Task: estimate the r2SCAN+U result for monoclinic V3(PO4)2 (vanadium(II) phosphate) in C2/m.
Answer: volume 10.3 Å³/atom